DFT results

Al2 In3 P4 Sb1 in Imm2, No. 44 (+1.6% strain applied along the [100] axis) was studied in SevenNet-0 (machine-learned potential), where its V/N equals 26.0 Å³/atom.